First-principles data

A (0 0 1) slab of PtNiSi (P4/nmm) (12.0 Å thin film) was studied in DFT-r2SCAN, where its density of electronic states g(E) within roughly 0.2 eV on either side of the Fermi level equals 0.238 states/eV per atom.

The (11-20) surface of In4PAs3 (R-3m) (9.9 Å film) was studied in DFT-PBEsol, where its density of electronic states g(E) within roughly 0.2 eV on either side of the Fermi level equals 0.432 states/eV per atom.

A (110) film of Cs2Rh2NiS4 (about 8 Å thick (on the ordered crystal's own axes), with Se for the outermost S) was studied in BEEF-vdW, where its density of electronic states g(E) within roughly 0.2 eV on either side of the Fermi level equals 0.890 states/eV per atom, its electron spin polarization in an energy window around EF equals 2.18 % and its largest on-site spin moment equals 0.499 Bohr magnetons.

Within HSE03, a (110) slab of InGaBi2 (approximately 13 Å thick, indexed in the unit cell of the ordered structure) (remark: doubtful) is found to have a density of electronic states g(E) within roughly 0.2 eV on either side of the Fermi level of 0.356 states/eV per atom.

Ba3Sr2Pt (Immm) was studied in v2-sregTM, where its density of electronic states g(E) within roughly 0.2 eV on either side of the Fermi level equals 1.044 states/eV per atom.

The (110) surface of Ta8Ni (I4/mmm) (20.2 Å film) was studied in optPBE-vdW, where its density of electronic states g(E) within roughly 0.2 eV on either side of the Fermi level equals 1.019 states/eV per atom.

A (1 0 0) slab of MgLa2Y (C2/m) (7.8 Å thin film) was studied in DFT-PBEsol, where its density of electronic states g(E) within roughly 0.2 eV on either side of the Fermi level equals 1.393 states/eV per atom.

A two-dimensional crystal of WVS4 (Cm) (number of layers: 1) was studied in rev-vdW-DF2, where its density of electronic states g(E) within roughly 0.2 eV on either side of the Fermi level equals 0.531 states/eV per atom.

Within DFT-r2SCAN, a (1 0 0) slab of V2HfMoO8 (Cmm2) (9.8 Å thin film) is found to have a density of electronic states g(E) within roughly 0.2 eV on either side of the Fermi level of 0.171 states/eV per atom, an electron spin polarization in an energy window around EF of 91.79 % and a largest on-site spin moment of 1.808 Bohr magnetons.

A (0 0 1) slab of pentamagnesium digallide (C2/c) (9.1 Å thin film) was studied in DFT-PBEsol, where its density of electronic states g(E) within roughly 0.2 eV on either side of the Fermi level equals 0.376 states/eV per atom.

The (100) surface of Ta3W2Mo2 (P-1) (8.1 Å film) was studied in TM, where its density of electronic states g(E) within roughly 0.2 eV on either side of the Fermi level equals 0.811 states/eV per atom.

Fe3B2 (P4/mbm) was studied in DFT (LDA), where its density of electronic states g(E) within roughly 0.2 eV on either side of the Fermi level equals 0.853 states/eV per atom, its electron spin polarization in an energy window around EF equals -27.10 % and its largest on-site spin moment equals 1.776 Bohr magnetons.

Within DFT-HSE06, a (1 0 0) slab of YCoRuGe2 (I-4m2) (8.1 Å thin film) is found to have a density of electronic states g(E) within roughly 0.2 eV on either side of the Fermi level of 0.387 states/eV per atom.

The (100) surface of B11 TiAu (P4/nmm) (6.6 Å film) was studied in DFT-HSE06, where its density of electronic states g(E) within roughly 0.2 eV on either side of the Fermi level equals 0.689 states/eV per atom.

NiGe4 (P4/nbm) was studied in WC (remark: doubtful), where its density of electronic states g(E) within roughly 0.2 eV on either side of the Fermi level equals 0.354 states/eV per atom.

A (0 0 1) slab of Sc3Te4 (C2/m) (12.6 Å thin film) was studied in EV93, where its density of electronic states g(E) within roughly 0.2 eV on either side of the Fermi level equals 0.536 states/eV per atom.

Within DFT-PBEsol, Ni2CuSn4 (R-3m) is found to have a density of electronic states g(E) within roughly 0.2 eV on either side of the Fermi level of 0.350 states/eV per atom, a G_Hill of 46.69 GPa, an E_VRH of 121.6 GPa, an elastic tensor component C11 of 155.9 GPa, an elastic tensor component C12 of 78.11 GPa and an elastic tensor component C13 of 70.82 GPa.

Within DFT (LDA), a (1 1 0) slab of tantalum monoxide (Pm-3m) (15.8 Å thin film) is found to have a density of electronic states g(E) within roughly 0.2 eV on either side of the Fermi level of 0.455 states/eV per atom.

A (1 1 0) slab of NbCo4Al5 (P4/mmm) (4.0 Å thin film) was studied in DFT-PBEsol (remark: doubtful), where its density of electronic states g(E) within roughly 0.2 eV on either side of the Fermi level equals 1.218 states/eV per atom.

Within MS-B86bl, a (11-20) slab of ZrNb3CN3 (P3m1) (7.6 Å thin film) is found to have a density of electronic states g(E) within roughly 0.2 eV on either side of the Fermi level of 0.589 states/eV per atom.

Within DFT-PBEsol, the (010) surface of W3B (Cmcm) (4.6 Å film) is found to have a density of electronic states g(E) within roughly 0.2 eV on either side of the Fermi level of 0.840 states/eV per atom.

Within DFT-r2SCAN, a (001) slab of ZrMnGe (thickness t ≈ 14 Å (ordered-cell indices), Ta substitution at the outermost Zr sites) is found to have a density of electronic states g(E) within roughly 0.2 eV on either side of the Fermi level of 0.516 states/eV per atom, an electron spin polarization in an energy window around EF of -18.38 % and a largest on-site spin moment of 3.408 Bohr magnetons.

PdNi4 (I4/m) was studied in HSE03, where its density of electronic states g(E) within roughly 0.2 eV on either side of the Fermi level equals 0.428 states/eV per atom, its electron spin polarization in an energy window around EF equals -46.00 % and its largest on-site spin moment equals 0.955 Bohr magnetons.

Within DFT-PBEsol, the (001) surface of NaPoSe2 (I41/amd) (11.9 Å film) is found to have a density of electronic states g(E) within roughly 0.2 eV on either side of the Fermi level of 0.268 states/eV per atom.

TaCuZn2 (P4/mmm) was studied in DFT-r2SCAN, where its density of electronic states g(E) within roughly 0.2 eV on either side of the Fermi level equals 0.358 states/eV per atom and its average electron speed at the Fermi level equals 6.981 10⁵ m/s.

A (0 0 1) slab of Ba5As2 (C2/c) (12.9 Å thin film) was studied in MS1, where its density of electronic states g(E) within roughly 0.2 eV on either side of the Fermi level equals 0.737 states/eV per atom.

Within DFT-HSE06, a (1 1 0) slab of Ta3Cr (P4/mmm) (6.7 Å thin film) is found to have a density of electronic states g(E) within roughly 0.2 eV on either side of the Fermi level of 0.845 states/eV per atom.

Within DFT-HSE06, a (1 0 0) slab of MgPt5Al2 (I4/mmm) (4.0 Å thin film) is found to have a density of electronic states g(E) within roughly 0.2 eV on either side of the Fermi level of 0.322 states/eV per atom.

A (1 0 0) slab of ScRu4Sn3 (I4/mmm) (6.7 Å thin film) was studied in DFT-PBEsol, where its density of electronic states g(E) within roughly 0.2 eV on either side of the Fermi level equals 0.985 states/eV per atom.

Within DFT-PBEsol, the (110) surface of Sr5AgZn4 (P4/mmm) (8.1 Å film) is found to have a density of electronic states g(E) within roughly 0.2 eV on either side of the Fermi level of 0.891 states/eV per atom.

Within DFT-PBEsol, Au2AgZn (P4/mmm) is found to have a density of electronic states g(E) within roughly 0.2 eV on either side of the Fermi level of 0.269 states/eV per atom, an average electron speed at the Fermi level of 10.61 10⁵ m/s, a G_Hill of 24.65 GPa, an E_VRH of 69.96 GPa, an elastic tensor component C11 of 157.4 GPa and an elastic tensor component C12 of 130.6 GPa.

A (10-10) slab of MgRh2 (~13 Å thick) was studied in vdW-DF-C09, where its density of electronic states g(E) within roughly 0.2 eV on either side of the Fermi level equals 0.867 states/eV per atom.